Sc2CoIn (space group P4/mmm), (001) surface; RPBE; adsorption energy of H by RPBE: -0.64 eV; adsorption energy of OH by RPBE: -1.78 eV; adsorption energy of H less that of OH by RPBE: 1.14 eV
InPt2Tb (space group P63/mmc, hexagonal); RPBE; adsorption energy of H by RPBE: -0.22 eV; adsorption energy of OH by RPBE: -1.18 eV; adsorption energy of H less that of OH by RPBE: 0.96 eV
Ce4Si3S12 (space group R3c), (11-20) surface; RPBE; adsorption energy of H by RPBE: 0.35 eV
IrO16Ru7 (010) surface (space group Immm, orthorhombic); RPBE; adsorption energy of H by RPBE: -0.979 eV
Zr6O (space group P-31m); RPBE; adsorption energy of H by RPBE: -0.992 eV
B2Fe5Si (102) surface (space group I4/mcm, tetragonal), slab: large; RPBE; adsorption energy of H by RPBE: -0.558 eV
Ga4Mn3 (11-2) surface (space group C2/m, monoclinic); RPBE; adsorption energy of H by RPBE: -0.22 eV; adsorption energy of OH by RPBE: -0.30 eV; adsorption energy of H less that of OH by RPBE: 0.08 eV
Hf5Co2Te2 (space group Cmcm), (001) surface; RPBE; adsorption energy of H by RPBE: -0.55 eV
Mg3CdTe4 (space group P-43m), (100) surface; RPBE; adsorption energy of H by RPBE: 1.58 eV
Pt7Si4Y3 (112) surface (space group C2/m, monoclinic); RPBE; adsorption energy of H by RPBE: -0.23 eV; adsorption energy of S by RPBE: -1.334 eV; adsorption energy of H less that of S by RPBE: 1.11 eV
In2N3Ti5 (01-12) surface (space group R-3m, rhombohedral); RPBE; adsorption energy of H by RPBE: -0.41 eV; adsorption energy of OH by RPBE: -1.311 eV; adsorption energy of H less that of OH by RPBE: 0.90 eV
AlIn3P4 (100) surface (space group P-43m, cubic); RPBE; adsorption energy of H by RPBE: 0.11 eV
AsInPd5 (112) surface (space group P4/mmm, tetragonal); RPBE; adsorption energy of H by RPBE: -0.46 eV; adsorption energy of O by RPBE: 1.50 eV; adsorption energy of H less that of O by RPBE: -1.95 eV
BaCuAgBiSb (space group P4/nmm), (110) surface; RPBE (remark: relaxed again to a volume 8% larger than its try's); adsorption energy of H by RPBE: 0.28 eV; adsorption energy of S by RPBE: -0.81 eV; adsorption energy of H less that of S by RPBE: 1.08 eV
AlCoFe2 (112) surface (space group Immm, orthorhombic); RPBE; adsorption energy of H by RPBE: -0.55 eV; adsorption energy of OH by RPBE: -0.46 eV; adsorption energy of H less that of OH by RPBE: -0.09 eV
B4C4Ta7 (001) surface (space group Immm, orthorhombic); RPBE; adsorption energy of H by RPBE: 0.09 eV